Within DFT (LDA), Y/Nb co-doped orthorhombic Pbcn HfO2 with 6.25% Y and 6.25% Nb on the cation sites (relaxed lattice parameters and positions (zero stress), one Hf28Y2Nb2O64 SQS, no configurational averaging) (remark: not checked against measurements) is found to have an energy relative to the polar Pca21 phase of 119.5 meV per formula unit.
Within a mean-field microkinetic model on RPBE//rev-vdW-DF2 (worse than guessing on published processes), NH3-based thermal ALD of ruthenium from [Ru(acac)2(CO)2] on Ru(0001) (doses: 10 Pa for 2 s then 100 Pa for 10 s, with 5 s purges, acac: acetylacetonate) (remark: this model missed its lab check; the model has no sink for the precursor's carbon, so any that stays limits growth; no growth of Ru; that may be false, as this functional puts deposition too far uphill) is found to have a net Ru growth per cycle (100 °C) of 0.00 atoms/nm², a net Ru growth per cycle (200 °C) of 0.00 atoms/nm², a net Ru growth per cycle (300 °C) of 0.00 atoms/nm² and a net Ru growth per cycle (400 °C) of 0.00 atoms/nm².